DFT results

Crystal  Space group  Case  Method  Remark  Result
Sn4SSe2Te  Pm  sheet, 1 layer  RPBE  doubtful  ionization energy 4.2 eV
BN  -  two-dimensional crystal  rSCAN  -  ionization energy 6.1 eV
NaCl-type SnSb  -  Mg on the Sn site, sublattice concentration 1/16  PBEsol  -  density of states within about 0.4 eV of the Fermi level 0.480 states/eV per atom
MgCdSSe(11$\bar{2}$0) surface  P3m1  8.3-Å-thick slab  HSE06@PBE  -  ionization energy 6.9 eV
Ag$_2$CuAl(11$\bar{2}$0) surface  P3m1  7.1-Å-thick slab  PBE  doubtful: it includes the strain energy of another functional's geometry  surface energy 1.0 J/m²
Al$_3$NP$_2$(11$\bar{2}$0) surface  P3m1  3.6-Å-thick slab  PBE+D3(BJ)  -  theoretical band gap 1.8 eV
Li$_4$H$_3$O$_3$Cl  P2$_1$/m  -  PBE  -  density 1.511 g/cm³; mean distance to the nearest neighbour 1.460 Å; lattice constant a 5.409 Å; lattice constant b 7.436 Å; lattice constant c 6.262 Å; β of the conventional cell 94.27 °
In$_2$Ga$_3$AlAs$_3$P$_3$  Cm  -  rSCAN  -  electron effective mass 0.11 electron masses